DFT-HSE06 run on hexagonal CaPtBi2 in P-6m2 (remark: doubtful: the cell and its end members may not have kept one structure) finished: mixing enthalpy with respect to P63/mmc CaBi and P63/mmc PtBi = 177.6 meV/atom
DFT-PBEsol run on Ca2PtBi3 in R32 (remark: doubtful: the cell and its end members may not have kept one structure) finished: mixing enthalpy with respect to P63/mmc CaBi and P63/mmc PtBi = 74.34 meV/atom